formula; system; method; remark; ¹⁷O QCC (C_Q) [MHz]
a-InGaZnO4 at a low density of 5.53 g/cm³; O atom (bonded to 1 In and 2 Ga at 1.88 to 2.11 Å), no defects, quench #3; HSE06 on r2SCAN geometries; "such values missed their lab check; a learned potential made the glass"; 6.32